Computed values

- wurtzite GaN [P63mc], vacancy of Ga, charge -1, spin 1, about Cs symmetry, nucleus: Ga with 4 N at 1.92 to 1.95 Å, 1.93 Å from the atom with the most spin, mean of 2 alike: HSE06 hybrid DFT (remark: the sign means little, as η is near 1) ⁶⁹Ga nuclear quadrupole coupling eQV_zz/h -10.2 MHz, nuclear quadrupole coupling asymmetry η 0.96
- antipolar orthorhombic (Pbca) HfO2, clamped to the polar phase's (111) plane at -1% biaxial strain, in its own lowest orientation: HSE06 on r²SCAN+rVV10 geometries (remark: not checked against measurements) total energy relative to the ferroelectric orthorhombic (Pca2_1) film -17.9 meV per formula unit
- bulk solid AlF₃ [R-3c], etch reaction AlF3(s) + NMe3(g) → AlF3(NMe3)(g): ωB97M-V//r²SCAN+rVV10 (remark: only r2SCAN+rVV10 has a lab check's verdict) total reaction energy per atom removed 1.19 eV
- amorphous InGaZnO4 of low density (5.53 g/cm³), H atom (neighbours Zn at 1.60 Å (which has 3 O), Zn at 2.04 Å (5 O); nearest O at 2.55 and 2.73 Å) at interstitial H (charge -1; as H on metal; nearest metals Zn at 1.6 Å, Zn at 2.0 Å, Zn at 2.6 Å, Ga at 3.1 Å and Ga at 3.2 Å): r2SCAN meta-GGA (remark: such values missed their lab check, which had only other elements; a learned potential made the glass; usually not the lowest form at this charge) C_Q (e²qQ/h) of ²H 0.055 MHz, asymmetry parameter of the nuclear quadrupole interaction 0.28
- cubic BAs [F-43m], interstitial Cl: HSE06 hybrid DFT (remark: a lower state may be missing; this method missed its lab check) maximum stable charge state 1 e, lowest stable charge state q -1 e
- tungstia (WO₃) [P2₁/c, #14], Hᵢ defect: HSE06 hybrid DFT (remark: a lower state may be missing) maximum stable charge state 1 e, lowest stable charge state q 0.00 e
- In-Zn-O in the amorphous phase (In:Zn at. ratio 1:1), Zn atom (bonded to 4 O; 2.64 Å from the defect) at interstitial H (charge +1; as a hydroxyl; nearest metals Zn at 2.4 Å, In at 2.5 Å, Zn at 2.6 Å, In at 2.7 Å and Zn at 2.7 Å): HSE06 on r²SCAN geometries (remark: such values missed their lab check; a learned potential made the glass; includes a lasting rearrangement of the glass) ⁶⁷Zn quadrupole coupling constant (C_Q) 19.5 MHz
- reaction Al(CH3CH(CH2)CH3)* → Al* + CH3CH(CH2)CH3* on Al-terminated γ-TiAl(110): harmonic transition-state theory on r²SCAN+rVV10//rev-vdW-DF2 (remark: the same calculation in rev-vdW-DF2 missed its lab check on barriers; the slab's lower magnetic state isn't used) base-10 logarithm of the forward reaction rate constant in s⁻¹ at 200 °C -1.9, base-10 logarithm of the forward reaction rate constant in s⁻¹ at 300 °C 0.7, base-10 logarithm of the forward reaction rate constant in s⁻¹ at 400 °C 2.5, log10 of the site-normalized backward rate constant in s⁻¹ at unit coverages, 300 °C 11.3